DFT results

We ran rev-vdW-DF2 on SSe2 (space group P1) and found that its mean electron mass is 0.33 electron masses.
We ran PBEsol on Na2YLaO4 (space group P2/m) and found that its energy of formation is -2.78 eV per atom.